{"compound": "AmVSiO5", "space_group": "P-1", "method": "r²SCAN+U", "ΔEf [eV atom⁻¹]": -3.06}
{"compound": "NiPtIn4", "space_group": "No. 123", "method": "r²SCAN", "ΔEf [eV atom⁻¹]": -0.39}
{"compound": "Dy2CoGe2", "space_group": "No. 12", "method": "r²SCAN", "ΔEf [eV atom⁻¹]": -0.78}
{"compound": "HfTi2Zn3", "space_group": "P4/mmm", "method": "r²SCAN", "ΔEf [eV atom⁻¹]": -0.23}
{"compound": "CaPtIn", "space_group": "No. 62", "method": "r²SCAN", "ΔEf [eV atom⁻¹]": -0.94}
{"compound": "RbAgB2Cl8", "space_group": "No. 148", "method": "r²SCAN+rVV10", "ΔEf [eV atom⁻¹]": -1.31}
{"compound": "C2H6TeSBr4", "space_group": "P-1", "method": "r²SCAN+rVV10", "ΔEf [eV atom⁻¹]": -0.28}
{"compound": "Y2Pd5In", "space_group": "I4mm", "method": "r²SCAN", "ΔEf [eV atom⁻¹]": -0.79}
{"compound": "La2MgIrO6", "space_group": "No. 148", "method": "r²SCAN", "ΔEf [eV atom⁻¹]": -2.77}
{"compound": "Y2AgIn3", "space_group": "No. 25", "method": "r²SCAN", "ΔEf [eV atom⁻¹]": -0.54}
{"compound": "Y2NiSi3", "space_group": "No. 191", "method": "r²SCAN", "ΔEf [eV atom⁻¹]": -0.90}
{"compound": "Y2Fe3Ga9", "space_group": "Cmcm", "method": "r²SCAN", "ΔEf [eV atom⁻¹]": -0.35}